DFT results

When SrLa2Fe6Si6 in I4/mmm, no. 139 is calculated with r2SCAN, the ΔHf is -0.4 eV atom⁻¹.
We ran r²SCAN+U on Ba2ZnV2O8 in P2_1/c, no. 14 and found that its ΔHf is -2.8 eV atom⁻¹.
When NaInO in C2/m, no. 12 is calculated with optB86b-vdW, the ΔHf is -1.2 eV atom⁻¹.
When CuZn3InS5 in C222_1, no. 20 is calculated with HSE06, the ΔHf is -0.8 eV atom⁻¹.
When Mn3Ni12Sb in Im-3m, no. 229 is calculated with r2SCAN, the ΔHf is -0.2 eV atom⁻¹.
When TaZn7Ge8As12P4 in P1, no. 1 is calculated with HSEsol, the ΔHf is -0.2 eV atom⁻¹.
When SrNi2As2 in I4/mmm, no. 139 is calculated with r2SCAN, the ΔHf is -0.7 eV atom⁻¹.
When Sc4AsSe4 in I4/m, no. 87 is calculated with r2SCAN, the ΔHf is -1.8 eV atom⁻¹.
Experimentally, V2O5 (Pmmn) has a formation enthalpy of -373 kcal/mol (298 K). We ran r²SCAN+rVV10 on V2O5 in C2/m, no. 12 and found that its ΔHf is -2.5 eV atom⁻¹.
When CaNi2O4 in Cmcm, no. 63 is calculated with r2SCAN, the ΔHf is -1.7 eV atom⁻¹.
When Li2ThTe3 in C2/m is calculated with r²SCAN+rVV10, the ΔHf is -1.3 eV atom⁻¹.
We ran r2SCAN on Co7RhPd24 in Pm-3m, no. 221 and found that its ΔHf is 0.0 eV atom⁻¹.